compound; system; functional; remark; Hf 4f7/2 core-electron binding energy (CEBE) from the adsorbate-free substrate's vacuum level on a scale anchored to one measured line [eV]
hydroxylated monoclinic HfO2(-111), with 2.3 terminal OH and 2.3 bridging OH per nm²; "Hf atom (in C12H27HfO3; bonded to 3 O, and to 2 O of the surface) of the adsorbed product of the step O-H* + Hf(OtBu)4 → O-Hf(OtBu)3* + tBuOH, coverage 0.76 per nm²"; HSE06 ΔSCF on r2SCAN+rVV10 geometries; "its lab check passed, but had no case like this; its calibration, in a metal, may not carry over; the product may have lower forms; less sure for a transition metal in a compound"; 21.38